Simulation summary

| Compound | Space group | Functional | Remark | Result |
|---|---|---|---|---|
| Mg6CuSi | Amm2 | r2SCAN meta-GGA | - | volume-specific absorption cross-section σ_abs/V of a small sphere in H₂O (400–700 nm) 10 μm²/μm³; volume-specific absorption cross-section σ_abs/V of a small sphere in H₂O (700–1350 nm) 2.5 μm²/μm³ |
| La14ScMg | P4/mmm | r2SCAN meta-GGA | metallic, and in good metals electrons carry most of the heat | K/G 1.68; longitudinal sound velocity v_L 2.77 km s⁻¹; shear sound velocity 1.59 km s⁻¹; average sound speed v_avg 1.77 km s⁻¹; T_D 161 K; minimal lattice thermal conductivity (k_min) 0.31 W/mK |
| Rb2Na2HgAs2 | R-3m | HSE06 hybrid DFT | - | computed band gap E_g 1.2 eV |
| Cr4AlB6 MAB phase | - | r2SCAN meta-GGA | - | unscreened plasma frequency 2.73 eV; rms Fermi velocity ⟨v_F²⟩^(1/2) 3.00 ×10⁵ m/s; product of resistivity and mean free path 21.3 ×10⁻¹⁶ Ω m²; minimum plasma energy ħω_p 1.21 eV; maximum plasma frequency 3.41 eV; figure of merit ρλ along the optimal transport axis 14.1 ×10⁻¹⁶ Ω m² |